Calculated properties

DFT (PBEsol) run on TiCu3Ni2 (space group R3m) finished: volume per atom = 11.9 Å3/atom
rVV10 run on 6R-TaSe2, Cd on the Ta site (CdTa) (site 1 of 2), 1 in 8 (remark: doubtful: the cell isn't fully relaxed) finished: substitutional energy = 2.21 eV
DFT (r2SCAN) run on Co1 Rh1 Si2 Sr2 (space group #115), neutral Co on the Si site (CoSi), 24-atom cell finished: average outward displacement of the defect's nearest neighbors = 0.022 Å, displacement d_max of the most displaced host atom = 0.054 Å
hybrid DFT (HSE06) run on Mo3 Se6 Ta1 Te2 (space group #156), Sb on the Mo site (SbMo) (site 2 of 3), 1 in 9 (remark: doubtful: the run may have ended in a false, metastable or unconverged electronic or spin state) finished: net spin magnetization integrated over the cell = 0.286 μ_B, largest on-site spin moment = 0.056 μ_B
DFT (PBEsol) run on Co1 Mo1 Nb1 Ti1(100) surface (space group #44), 8.0 Å film (remark: doubtful: the cells may differ in a second way, such as a distortion that only some of them made, so their differences needn't come from the stated change) finished: net magnetic moment μ = 0.08 μ_B/atom
hybrid DFT (HSE06) run on Ba3 Ir1 O7(100) surface (space group #127), 7.8 Å film finished: largest on-site spin moment = 0.471 μ_B
SOGGA run on NaLiNb2Se4 (space group P-3m1), (10-10) surface, 12.1 Å film finished: E_vac − E_F = 4.28 eV
OFR2 run on Pt1 Sb5 Ti10 (space group #97), neutral Ti-site vacancy (VTi) (6-fold site), 32-atom cell, from the pure elements (remark: doubtful: it includes the strain energy of another functional's geometry) finished: defect formation energy = 1.74 eV
hybrid DFT (HSE06) run on Bi1 Ga1 O4 (space group #65), S on the O site (SO) (next to 1 Bi and 2 Ga), 1 in 16 (remark: doubtful: it includes the strain energy of another functional's geometry) finished: substitutional energy = 3.25 eV
PET-MAD-S 1.6 (machine-learned potential) run on Ag2Ga2Te3Se (space group Fmm2) finished: formation energy from the elements = -0.37 eV atom⁻¹
SCAN+rVV10 run on La1 Mg8 Sb6 (space group #148) finished: DOS within ~0.4 eV of E_F = 0.205 states/eV per atom
hybrid DFT (HSE06) run on Ag5 Al7 Y1 (space group #5), Cd on the Al site (CdAl) (next to 6 Ag, 7 Al and 1 Y), 1 in 14 finished: substitutional energy = 0.03 eV
DFT (PBEsol) run on Al4 Cu2 Fe1(101) surface (space group #139), 11.5 Å film finished: E_vac − E_F = 4.51 eV
hybrid DFT (HSE06) run on Br3 Cs1 Cu1(100) surface (space group #139), 14.6 Å film finished: VBM depth below vacuum = 6.60 eV
DFT (r2SCAN) run on Ag4 Ba2 Bi3 Sb1 (space group #21), Ge on the Bi site (GeBi) (5-fold site), 1 in 9 finished: substitutional energy = 0.40 eV
BLYP run on Ba2 O6 Se1 Sr1(110) surface (space group #225), 5.9 Å film (remark: doubtful: it includes the strain energy of another functional's geometry) finished: surface energy γ = 0.97 J/m^2
HSEsol run on Ag2 Ge1 Sr2(010) surface (space group #15), 6.0 Å film (remark: doubtful: it includes the strain energy of another functional's geometry) finished: surface energy γ = 0.75 J/m^2
hybrid DFT (HSE06) run on Al1 Zn1 Zr2, (100)-oriented slab, about 11 Å thick ({110} on the underlying tetragonal axes), with Ga for the outermost Al finished: calculated band gap E_g = 0.00 eV
HISS run on Ca1 O8 Ti2 W1(100) surface (space group #12), 10.5 Å film (remark: doubtful: it includes the strain energy of another functional's geometry) finished: surface energy γ = 0.66 J/m^2
r2SCAN+SOC run on F3 Pd1 Tl1 (space group #221), Hg on the Tl site (HgTl), 1 in 8 finished: DOS within ~0.4 eV of E_F = 0.314 states/eV per atom
hybrid DFT (HSE06) run on Mo6 Nb1 Ta1 Ti1(110) surface (space group #42), 8.6 Å film (remark: doubtful: it includes the strain energy of another functional's geometry) finished: surface energy γ = 3.14 J/m^2
PET-MAD-S 1.6 (machine-learned potential) run on Ga2 In1 P3 (space group #31), C on the P site (CP) (next to 1 Ga and 3 In), 1 in 12 finished: substitutional energy = 2.60 eV
hybrid DFT (HSE06) run on B8 La1 U1 W2 (space group #38) finished: net magnetic moment μ = 0.14 μ_B/atom
DFT (LDA) run on P1 S3 Zn1, 2D sheet finished: calculated max. energy gap near E_F = 2.889 eV, calculated HOMO-LUMO gap = 2.889 eV
SevenNet-l3i5 (machine-learned potential) run on Ge3 O8 Sn1 (space group #5), Sb on the Ge site (SbGe) (site 2 of 2), 1 in 6 finished: substitutional energy = 1.90 eV
BEEF-vdW run on Ag1 Al6 Cu2 Ni1 (space group #156), Fe on the Ni site (FeNi), 1 in 4 finished: DOS within ~0.4 eV of E_F = 0.244 states/eV per atom
DFT (PBEsol) run on Cu3 Rh1(100) surface (space group #139), 5.5 Å film finished: surface energy γ = 2.11 J/m^2
DFT (LDA) run on Pb1 S2 Sn1(010) surface (space group #12), 6.2 Å film finished: VBM depth below vacuum = 4.44 eV
hybrid DFT (HSE06) run on In2 Se1 Ti6 (space group #225) finished: calculated density = 5.887 g/cm³, nearest-neighbor distance averaged over all atoms = 2.602 Å, lattice parameter a = 8.760 Å, mean bond length at the In site for 12-fold coordination = 3.109 Å
DFT (r2SCAN) run on Fe5 Mn2 Ni3 (space group #10) finished: DOS within ~0.4 eV of E_F = 0.655 states/eV per atom, spin polarisation in the vicinity of the Fermi level = -53.24 %, largest on-site spin moment = 3.502 μ_B
DFT (LDA) run on Br6 Na2 Tl1 Y1 (space group #146), neutral Br-site vacancy (VBr) (site 1 of 2), 40-atom cell finished: net spin magnetization integrated over the cell = 1 μ_B, largest on-site spin moment = 0.444 μ_B
hybrid DFT (HSE06) run on Al1 Mo1 O8 Sr4 (space group #65) (remark: doubtful: differences from other cells or methods may come from unequal k-meshes, smearings or other settings) finished: largest on-site spin moment = 0.585 μ_B